Calculated properties

reaction Al(iPr-amd)Cl* → Al(iPr-amd)* + Cl* on Al-terminated Ni2Al3(10-11), iPr-amd: N,N'-diisopropylacetamidinate by rev-vdW-DF2 → d(Al–Cl) at the transition state for the bond being cleaved 3.07 Å, absolute value of the transition-state imaginary frequency, frozen slab 62 cm-1, transition-state net Bader charge of the adsorbate -1.30 e, ZPE correction to the forward barrier 0.01 eV